Simulation summary

BIn2P3 (space group I-4m2) was studied in PBE (remark: doubtful: the gap is so narrow that the bands may be inverted), where its hole effective mass mh* harmonically averaged over directions equals 0.144 m_e. K2Te (space group Fm-3m) (-1% uniaxial strain along [001]) was studied in WC (remark: doubtful), where its hole effective mass mh* harmonically averaged over directions equals 2.401 m_e. LiZnP (space group F-43m) (at 4 GPa) was studied in PBEsol, where its hole effective mass mh* harmonically averaged over directions equals 0.226 m_e. Within PBEsol, ordered Sc0.25In0.25Al0.5N (space group P4mm) (cell parameters taken from ScGaAl2N4) (remark: doubtful: the gap is so narrow that the bands may be inverted) is found to have a hole effective mass mh* harmonically averaged over directions of 0.513 m_e. Within AM05, CsK2P (space group Fm-3m) (remark: doubtful) is found to have a hole effective mass mh* harmonically averaged over directions of 0.828 m_e. Na3As-type Na3Sb (+2% biaxial strain parallel to (0001), zero out-of-plane strain) was studied in PBEsol, where its hole effective mass mh* harmonically averaged over directions equals 0.163 m_e, its elastic strain energy equals 2.663 meV/atom and its mean in-plane stress σ∥ (positive = tensile) equals 1.079 GPa. KLaTe2 (space group R-3m) was studied in LAK, where its hole effective mass mh* harmonically averaged over directions equals 0.544 m_e. GaBP2 (space group R3m) was studied in r²SCAN, where its hole effective mass mh* harmonically averaged over directions equals 0.262 m_e. Within TASK, AlAs (ε_[111] = -2%, uniaxial) is found to have a hole effective mass mh* harmonically averaged over directions of 0.305 m_e. Within r2SCAN+rVV10, chalcopyrite Ga0.5Al0.5P is found to have a hole effective mass mh* harmonically averaged over directions of 0.295 m_e. Cu2InGaO4 (space group R-3m) was studied in LDA (remark: doubtful), where its hole effective mass mh* harmonically averaged over directions equals 1.112 m_e. ordered Rb0.25K0.75F (space group Pm-3m) was studied in PBEsol (remark: doubtful), where its hole effective mass mh* harmonically averaged over directions equals 2.164 m_e. 2H-S2Sn (space group P-3m1) ((0001) plane strained biaxially by -1%) was studied in PBE+D3(BJ), where its hole effective mass mh* harmonically averaged over directions equals 0.840 m_e, its VRH shear modulus G equals 23.53 GPa, its VRH-averaged elastic modulus E equals 58.49 GPa, its c11 equals 134.9 GPa and its c12 equals 35.96 GPa. ordered Sc0.5Ga0.5N (space group P3m1) was studied in r²SCAN, where its hole effective mass mh* harmonically averaged over directions equals 0.727 m_e. Within PBEsol, CaCN2 (space group R-3m) (+1.6% biaxial strain in the (0001) plane, other dimensions held) is found to have a hole effective mass mh* harmonically averaged over directions of 0.846 m_e, an elastic strain energy of 2.744 meV/atom and a mean in-plane stress σ∥ (positive = tensile) of 2.104 GPa. Experiment gives SZn (F-43m) a hole mass of 0.59 m_e (zincblende, 300 K). sphalerite (SZn) was studied in LDA, where its hole effective mass mh* harmonically averaged over directions equals 0.338 m_e.